## a-Ti₀.₃₃(Si,Ge)0.67/Si₀.₅Ge₀.₅ contact sample 4 with Sn incorporated on Ge site 4 (layer 2, neighbouring atoms: 1 Ti, 3 Ge, 1 Si)
HSE06 with spin–orbit coupling results
segregation energy relative to the bulk: 0.0336 eV
electron SBH shift: -0.00443 eV

## B for Si in the film (site 10, with 6 Ti and 3 Si as neighbours) at a contact of amorphous Ti0.33(Si,Ge)0.67 on Si0.5Ge0.5, sample 2
r²SCAN (VASP, relaxed) results
segregation energy relative to the bulk: -0.255 eV
electron SBH shift: 0.0337 eV
volume change on adding the dopant: -2.65 Å3